DFT results

Zr3SiO8 (space group I-42m, #121) by DD-r2SCANH with spin-orbit coupling => calculated electronic band gap 6.5 eV
LaPb2NaSe4 (space group I4/mmm, #139) by HSE06 => average volume per atom 29 Å3/atom
Ti2N2IBr (space group Pmm2, #25) by r2SCAN+D4 => net spin moment 0.0 Bohr magnetons per atom
AuCuNa4As2 (space group Pmma, #51) by r2SCAN+rVV10 => electron density-of-states effective mass 0.33 m₀, smallest principal value of the conduction-band effective mass tensor 0.07 m₀, maximum directional electron effective mass 0.94 m₀, vertical energy gap from the conduction band edge to the next band up 0.24 eV, hole density-of-states effective mass 0.74 m₀, effective hole mass mh* along the direction of smallest mass 0.05 m₀
MgNH (space group P4/nmm, #129) by PBEsol => band gap temperature coefficient near 300 K at fixed lattice -0.712 meV/K, ε∞ (PBEsol) 3.7, ε_static at the PBEsol level 6.6, average polar phonon energy (PBEsol) 80 meV
ThLa2O4Te (space group P4/mmm, #123) by a calculation of effective masses (r2SCAN on HSE06's structure, without spin-orbit coupling) => absolute VBM offset between spin channels 0.00 eV
HfS3C2N2 (space group C2/m, #12) by r2SCAN+rVV10 => total (electronic + ionic) dielectric constant 20
MgLi2H4 (space group I4/mmm, #139) by r2SCAN+rVV10 => net spin moment 0.0 Bohr magnetons per atom